Simulation summary

compound; symmetry; case; theory; remark; result
WNbS4; C2/m; -; LDA; doubtful; N(E) within ~0.4 eV of EF 0.431 states/eV per atom
In3Ga3Se2Te4; Cm; Br substituting for Te (site 2 of 4), 1 in 12; LDA; doubtful: it includes the strain energy of another functional's geometry; substitution energy -0.2 eV
ordered TiTe1.5S0.5; -; freestanding sheet; revPBE; -; work function 4.8 eV
YCl; -; substitutional I on the Cl site (ICl) in a sheet, substituted fraction x = 1/18; r2SCAN; -; work function 4.5 eV